Computed values

O-site N in amorphous Ga-Zn mixed oxide ([Ga]:[Zn] = 5:1), O site, originally CN = 4 with r(Ga–O) = 1.90, 1.92 Å and r(Zn–O) = 2.01, 2.12 Å; DFT-HSE06 (remark: a learned potential made the glass; not checked against measurements, and a related check on crystals missed; one site in one model); transition level above valence band (+1/-1) 1.83 eV
α-quartz silicon dioxide, rhenium substitutional on silicon, total magnetic moment 4 μB for q = -1 and 3 μB for q = -2, metastable configuration at q = -1; HISS (remark: this method missed its lab check); transition level above valence band (-1/-2) 7.10 eV; transition level below conduction band (-1/-2) 1.87 eV
HfZrO4 (hafnium zirconate) (space group No. 4), fluorine substitutional on oxygen, ordered alloy, substitution at a 2a site surrounded by 2 zirconium, 1 hafnium and 1 oxygen atoms, on average 2.21 Å away; DD-RSH-CAM (remark: a charge may not be stable; the carriers may be the host's own; this method missed its lab check); transition level above valence band (0/-1) 6.10 eV; transition level below conduction band (0/-1) 0.64 eV
alpha-Al2O3 (space group R-3c), interstitial Ru, net spin 1 μB at charge +3 and 0 μB at charge +2, in a metastable form at charge +2; DFT-HSE06; transition level above valence band (+3/+2) 2.35 eV; transition level below conduction band (+3/+2) 5.77 eV
zinc-blende SiGe, cadmium substitutional on silicon, ordered alloy, lowest-energy configuration for each charge state; DFT-HSE06 (remark: the spin is unsure; not checked against measurements); transition level above valence band (0/-1) 0.29 eV; pressure coefficient of the transition level's height above the valence band (0/-1) -2 meV/GPa; pressure coefficient of the transition level's depth below the conduction band (0/-1) -16 meV/GPa
WO3 (tungstic oxide) (space group No. 14), hydrogen substitutional on oxygen, 4e site, 2-fold W coordination, ⟨d⟩ = 1.91 Å; DD-RSH-CAM (remark: a lower state may be missing; a less sure level; this method missed its lab check); transition level above valence band (+1/0) 3.28 eV; transition level below conduction band (+1/0) 0.59 eV
isolated H adatom on an unsupported 1T-ZrSe2 monolayer; r2SCAN+rVV10 (remark: a shallow level, mostly set by the cell's size; depends on the cell's size; such values missed their lab check); transition level above valence band (+1/0) 0.66 eV; transition level below conduction band (+1/0) 0.18 eV; transition level relative to the vacuum level (+1/0) -5.33 eV
Cu-for-Mo substitution in a freestanding 2H-phase MoTe2 monolayer; DFT-HSE06 (remark: such values missed their lab check); transition level above valence band (+2/+1) -0.35 eV; transition level below conduction band (+2/+1) 1.92 eV; transition level relative to the vacuum level (+2/+1) -5.56 eV; transition level above valence band (+1/0) 0.31 eV; transition level below conduction band (+1/0) 1.26 eV; transition level relative to the vacuum level (+1/0) -4.91 eV
HfO2 (hafnium dioxide) (space group No. 137), nickel interstitial defect; r2SCAN with HSE06 band edges (remark: a lower state may be missing; less sure for a partly filled d or f shell; the host's gap may be too narrow); transition level above valence band (+2/+1) 3.59 eV; transition level below conduction band (+2/+1) 2.77 eV; transition level above valence band (+1/0) 4.67 eV; transition level below conduction band (+1/0) 1.69 eV; transition level above valence band (0/-2) 4.89 eV; transition level below conduction band (0/-2) 1.48 eV
monoclinic zirconium oxide (space group No. 14), rhenium substitutional on zirconium, spin-polarized, total moment 1 μB at charge state -4 and 0 μB at charge state -5; DD-r2SCAN (remark: one charge is never the lowest (negative U)); transition level above valence band (-4/-5) 5.31 eV; transition level below conduction band (-4/-5) 0.70 eV
α-GeTe (space group R3m), Ru on Ge's site; r2SCAN+rVV10 with HSE06 band edges (remark: spin-orbit coupling matters here, and is left out; less sure for a partly filled d or f shell; this method missed its lab check); transition level above valence band (0/-3) 0.38 eV; transition level below conduction band (0/-3) 0.34 eV
diamond cubic elemental silicon, substitutional cobalt atom, spin-polarized, total moment 1 μB at charge state 0 and 2 μB at charge state -1; DD-r2SCAN (remark: may be a broken-symmetry spin state); transition level above valence band (0/-1) 0.58 eV; transition level below conduction band (0/-1) 0.57 eV [measured: Si (Fd-3m): defect level above the valence band = 0.39 eV (for Co, acceptor), defect level below the conduction band = 0.41 eV (for Co, acceptor, substitutional)]
zinc-blende indium(III) antimonide (space group No. 216), silicon substitutional on antimony; r2SCAN+rVV10 with HSE06 band edges + a hydrogenic model with r2SCAN's band mass (remark: an unsure finite-size correction; spin-orbit coupling matters here, and is left out; this method missed its lab check); transition level above valence band (0/-1) 0.02 eV; transition level below conduction band (0/-1) 0.34 eV
sinoite (disilicon dinitride oxide), antimony substitutional on silicon; DD-RSH-CAM (remark: the host's gap may be too wide; this method missed its lab check); transition level above valence band (-1/-3) 6.83 eV; transition level below conduction band (-1/-3) 1.27 eV
zinc-blende CdTe (space group F-43m), vanadium (V, which isn't a vacancy) on Cd's site; r2SCAN+rVV10 with HSE06 band edges (remark: spin-orbit coupling matters here, and is left out; less sure for a partly filled d or f shell; this method missed its lab check); transition level above valence band (+1/0) 0.88 eV; transition level below conduction band (+1/0) 0.69 eV
an extra Cu atom in amorphous Si2N2O, mean over cells' lowest sites; DD-PBE0 on r2SCAN geometries (remark: not checked against measurements; a learned potential made the glass; the guest binds to a flaw of the glass in some cells); transition level above valence band (+2/+1) 0.52 eV; transition level above valence band (+1/-1) 3.40 eV
zinc-blende InAs (space group F-43m), interstitial Au; HSE06 + a hydrogenic model with r2SCAN's band mass (remark: a lower state may be missing; spin-orbit coupling matters here, and is left out; less sure for a partly filled d or f shell; this method missed its lab check); transition level above valence band (+1/0) 0.43 eV; transition level below conduction band (+1/0) 0.00 eV
zinc-blende AlAs (space group F-43m), Bi on Al's site; r2SCAN with HSE06 band edges (remark: spin-orbit coupling matters here, and is left out); transition level above valence band (+2/+1) 0.47 eV; transition level below conduction band (+2/+1) 1.62 eV; transition level above valence band (+1/0) 1.07 eV; transition level below conduction band (+1/0) 1.02 eV
tetragonal perovskite barium titanium oxide, carbon substitutional on titanium; DFT-HSE06 (remark: the perfect host is probably unstable at 0 K; the host's gap is unsure); transition level above valence band (+4/+3) 0.44 eV; transition level below conduction band (+4/+3) 2.92 eV
Pb-for-Se substitution in a freestanding 2H-phase WSe2 monolayer; r2SCAN+rVV10+SOC (remark: such values missed their lab check); transition level above valence band (-1/-2) 1.90 eV; transition level below conduction band (-1/-2) -0.49 eV; transition level relative to the vacuum level (-1/-2) -3.18 eV
orthorhombic antimony(III) selenide, germanium substitutional on antimony, substitutional on Wyckoff letter c (multiplicity 4), selenium coordination number 6, mean neighbour distance 2.95 Å; DFT-HSE06 (remark: not checked against measurements); transition level above valence band (+3/-1) 0.48 eV; transition level below conduction band (+3/-1) 0.98 eV
bixbyite In2O3 (space group Ia-3), interstitial Al; HSE06 + a hydrogenic model with r2SCAN's band mass (remark: a lower state may be missing; the host's gap may be too narrow; this method missed its lab check); transition level above valence band (+3/+2) 2.38 eV; transition level below conduction band (+3/+2) 0.23 eV; transition level above valence band (+2/+1) 2.51 eV; transition level below conduction band (+2/+1) 0.10 eV; transition level above valence band (+1/0) 2.58 eV; transition level below conduction band (+1/0) 0.03 eV
cubic scandium(III) oxide (space group No. 206), boron substitutional on scandium, Wyckoff position 24d, coordinated by 6 O at an average distance of 2.12 Å; DD-RSH-CAM (remark: a charge may not be stable; the carriers may be the host's own; the host's gap may be too wide); transition level above valence band (+2/+1) 1.99 eV; transition level below conduction band (+2/+1) 5.28 eV
tetragonal lead titanium oxide (space group No. 99), phosphorus substitutional on oxygen, Wyckoff 1b site, 1-fold coordinated by Ti, mean neighbour distance 1.76 Å; r2SCAN with HSE06 band edges (remark: an unsure finite-size correction; a lower state may be missing; the host's gap is unsure; this method missed its lab check); transition level above valence band (+7/-1) 1.59 eV; transition level below conduction band (+7/-1) 1.46 eV
beta-Si3N4 (space group P63/m), Cr on Si's site, net spin 3 μB at charge -1 and 4 μB at charge -2; DFT-r2SCAN (remark: this method missed its lab check); transition level above valence band (-1/-2) 3.76 eV; transition level below conduction band (-1/-2) 1.23 eV
(OH)_S in free-standing monolayer GaS; dielectric-dependent range-separated hybrid r2SCAN (remark: such values missed their lab check); transition level above valence band (+1/0) 2.47 eV; transition level below conduction band (+1/0) 1.83 eV; transition level relative to the vacuum level (+1/0) -4.87 eV; transition level above valence band (0/-1) 2.67 eV; transition level below conduction band (0/-1) 1.63 eV; transition level relative to the vacuum level (0/-1) -4.67 eV
AlIn3As4 (space group No. 215), boron interstitial defect, alloy with an ordered atomic arrangement; DD-RSH-CAM + a hydrogenic model with r2SCAN's band mass (remark: a lower state may be missing; spin-orbit coupling matters here, and is left out; this method missed its lab check); transition level above valence band (+1/0) 1.15 eV; transition level below conduction band (+1/0) 0.00 eV
2H-molybdenum(IV) selenide, silicon interstitial defect; DD-RSH-CAM (remark: a lower state may be missing; this method missed its lab check); transition level above valence band (+2/0) 0.40 eV; transition level below conduction band (+2/0) 0.99 eV
HfSiO4 (space group I41/amd), Sn on Hf's site, in its lowest form at each charge; DFT-HSE06 (remark: not checked against measurements); transition level above valence band (0/-2) 5.10 eV; pressure coefficient of the transition level's height above the valence band (0/-2) 63 meV/GPa; pressure coefficient of the transition level's depth below the conduction band (0/-2) -39 meV/GPa
cubic Y2O3 (space group Ia-3), Mg on Y's site, on the 24d site with 6 O neighbours at a mean 2.28 Å; DD-RSH-CAM (remark: the host's gap may be too wide; this method missed its lab check); transition level above valence band (+3/+2) 1.38 eV; transition level below conduction band (+3/+2) 5.70 eV; transition level above valence band (+2/+1) 1.91 eV; transition level below conduction band (+2/+1) 5.17 eV
beta-moly disilicide (space group No. 180), lithium interstitial defect; r2SCAN with HSE06 band edges + a hydrogenic model with r2SCAN's band mass (remark: an unsure finite-size correction; a lower state may be missing; this method missed its lab check); transition level above valence band (+1/0) 0.54 eV; transition level below conduction band (+1/0) 0.00 eV
free-standing puckered monolayer SnSe with two neighboring selenium vacancies in the same atomic plane; r2SCAN+rVV10 (remark: one charge is never the lowest in HSE06 (negative U); such values missed their lab check); transition level above valence band (0/-1) 1.00 eV; transition level below conduction band (0/-1) 0.38 eV; transition level relative to the vacuum level (0/-1) -3.65 eV